{"formula": "Cs₃NiO₂(O₂)₂", "sg": "C2, #5", "xc": "r2SCAN+U", "E_f [eV per atom]": -1.1}
{"formula": "Tl₅SmTe₄", "sg": "P1̄, #2", "xc": "r2SCAN+rVV10", "E_f [eV per atom]": -0.7}